DFT results

crystal  system  functional  remark  vacuum-aligned HOMO level of the starting slab [eV]  E_LUMO − E_vac of the slab before reaction [eV]
F-covered SiO2(0001) (α-quartz, 9.7 F/nm²)  etch step (*O)2SiF2 + H2O(g) → (*O)SiF2(OH) + *OH (H2O breaking the Si-O back bond), lateral cell size: 1.44 nm²  r2SCAN+rVV10  one edge is a state of the slab's back  -9.36  -2.79